Simulation summary

unsupported 5-cation-layer slab model of the (111) surface of cubic fluorite CeO$_{2}$ (Fm-3m), 1 × (2 N replacing 3 O) per surface in a 51 Å² cell
functional: r2SCAN+rVV10
remark: not checked against measurements
surface stress component parallel to the 7.67 Å lattice vector (positive = tensile): 0.57 N/m
tension-positive surface stress at right angles to the cell's 7.67 Å side: 0.57 N/m
abs. shear surface stress (along the 7.67 Å cell axis): 0.01 N/m